DFT results

Crystal & System & Functional & Remark & Result \\
\hline
the reaction Al(CH3)2Cl2* → Al(CH3)2Cl* + Cl* on Al-terminated θ-CuAl2(001) & - & harmonic transition-state theory on rev-vdW-DF2 & this method missed its lab check on barriers & log10 k$_f$(200 °C) in s⁻¹ 10.8; log10 k$_f$(300 °C) in s⁻¹ 11.0; log10 k$_f$(400 °C) in s⁻¹ 11.2; log10 of the reverse rate constant in s⁻¹ at 300 °C, per site at unit coverages 10.7 \\
breakdown of Ru(C$_2$H$_5$)(CO)$_2$ already adsorbed on ruthenium (10-11) into Ru(CO)$_2$* and C$_2$H$_5$* & - & harmonic transition-state theory on rev-vdW-DF2 & this method missed its lab check on barriers; the barrier may be far too high, as the path may not begin at the reactant's lowest pose & log10 k$_f$(200 °C) in s⁻¹ 8.1; log10 k$_f$(300 °C) in s⁻¹ 9.1; log10 k$_f$(400 °C) in s⁻¹ 9.8; log10 of the reverse rate constant in s⁻¹ at 300 °C, per site at unit coverages 6.5 \\
reaction CCC* → C2* + C* on Si-terminated C54-TiSi$_2$(111) & - & harmonic transition-state theory on RPBE//rev-vdW-DF2 & the surface itself rearranges & log10 k$_f$(200 °C) in s⁻¹ 0.2; log10 k$_f$(300 °C) in s⁻¹ 2.5; log10 k$_f$(400 °C) in s⁻¹ 4.1; log10 of the reverse rate constant in s⁻¹ at 300 °C, per site at unit coverages 2.7 \\
acac* → CH$_3$C(O)CHC(CH$_2$)O* + H* on the Co(0001) surface & acac: acetylacetonate & harmonic transition-state theory on rev-vdW-DF2 & this method missed its lab check on barriers & log10 k$_f$(200 °C) in s⁻¹ 5.8; log10 k$_f$(300 °C) in s⁻¹ 7.1; log10 k$_f$(400 °C) in s⁻¹ 8.1; log10 of the reverse rate constant in s⁻¹ at 300 °C, per site at unit coverages 5.2 \\
the reaction star-C4* → CCC* + C* on Si-terminated TaSi2(10-12) & star-C4: three bare carbon atoms around a fourth & harmonic transition-state theory on optB88-vdW//rev-vdW-DF2 & the same calculation in rev-vdW-DF2 missed its lab check on barriers; the surface itself rearranges & log10 k$_f$(200 °C) in s⁻¹ 5.0; log10 k$_f$(300 °C) in s⁻¹ 6.5; log10 k$_f$(400 °C) in s⁻¹ 7.5 \\
BN* → B* + N* on Al/Ir-terminated IrAl(110) & - & harmonic transition-state theory on r²SCAN+rVV10//rev-vdW-DF2 & the same calculation in rev-vdW-DF2 missed its lab check on barriers & log10 k$_f$(200 °C) in s⁻¹ -5.2; log10 k$_f$(300 °C) in s⁻¹ -2.0; log10 k$_f$(400 °C) in s⁻¹ 0.3; log10 of the reverse rate constant in s⁻¹ at 300 °C, per site at unit coverages 3.0 \\
SiH$_3$OH* → SiH$_2$OH* + H* on the Si-terminated Mo$_5$Si$_3$(110) surface & - & harmonic transition-state theory on r²SCAN+rVV10//rev-vdW-DF2 & the same calculation in rev-vdW-DF2 missed its lab check on barriers; only an estimate, as no saddle converged & log10 k$_f$(200 °C) in s⁻¹ 9.3; log10 k$_f$(300 °C) in s⁻¹ 10.0; log10 k$_f$(400 °C) in s⁻¹ 10.4; log10 of the reverse rate constant in s⁻¹ at 300 °C, per site at unit coverages 4.3; base-10 logarithm of the reactive sticking coefficient at 300 °C 0.0 \\
the reaction Mo(NH3)Cl3* → MoCl3* + NH3* on Mo/N-terminated β-Mo2N(001) & - & harmonic transition-state theory on optB88-vdW//rev-vdW-DF2 & the same calculation in rev-vdW-DF2 missed its lab check on barriers; the barrier may be far too high, as the path may not begin at the reactant's lowest pose & log10 k$_f$(200 °C) in s⁻¹ 4.2; log10 k$_f$(300 °C) in s⁻¹ 5.6; log10 k$_f$(400 °C) in s⁻¹ 6.7 \\
the reaction Ti(NH2)CpCl2* → Ti(HCl)Cp(NH)Cl* on N/Ti-terminated TiN(100) & - & harmonic transition-state theory on RPBE//rev-vdW-DF2 & no saddle, and the path may rise further & log10 k$_f$(200 °C) in s⁻¹ -15.4; log10 k$_f$(300 °C) in s⁻¹ -9.8; log10 k$_f$(400 °C) in s⁻¹ -5.8 \\
Cl loss from SiCl$_3$N(C(CH$_3$)(NCH(CH$_3$)$_2$))(CH(CH$_3$)$_2$)* to give SiCl$_2$N(C(CH$_3$)(NCH(CH$_3$)$_2$))(CH(CH$_3$)$_2$)* + Cl* on NiSi(111) (Ni/Si-terminated) & - & harmonic transition-state theory on optB88-vdW//rev-vdW-DF2 & the same calculation in rev-vdW-DF2 missed its lab check on barriers; a lower, chelated state may have been missed & log10 k$_f$(200 °C) in s⁻¹ 5.9; log10 k$_f$(300 °C) in s⁻¹ 7.0; log10 k$_f$(400 °C) in s⁻¹ 7.8 \\
reaction Ta((CH3)3CN)(NH2)* → Ta((CH3)3CN)(NH)* + H* on N-terminated ε-TaN(10-11) & - & harmonic transition-state theory on rev-vdW-DF2 & this method missed its lab check on barriers; the barrier may be too low, as DFT didn't follow the whole path & log10 k$_f$(200 °C) in s⁻¹ 2.3; log10 k$_f$(300 °C) in s⁻¹ 4.2; log10 k$_f$(400 °C) in s⁻¹ 5.5; log10 of the reverse rate constant in s⁻¹ at 300 °C, per site at unit coverages -2.5 \\
the reaction MoCl4* + SiH3* → MoCl3* + SiH3Cl* on Si-terminated tetragonal MoSi2(112) & - & harmonic transition-state theory on rev-vdW-DF2 & this method missed its lab check on barriers; further bonds break past the saddle & base-10 logarithm of the per-site forward rate constant in s⁻¹ at 200 °C and unit coverages 3.9; base-10 logarithm of the per-site forward rate constant in s⁻¹ at 300 °C and unit coverages 5.1; base-10 logarithm of the per-site forward rate constant in s⁻¹ at 400 °C and unit coverages 6.0; log10 of the reverse rate constant in s⁻¹ at 300 °C, per site at unit coverages -3.1 \\